DFT results

| compound | space group | theory | cell volume per atom [Å^3/atom] |
|---|---|---|---|
| Ga₂GeSiO₇ | Cm, No. 8 | SevenNet-0+D3(BJ) (machine-learned potential) | 11.2 |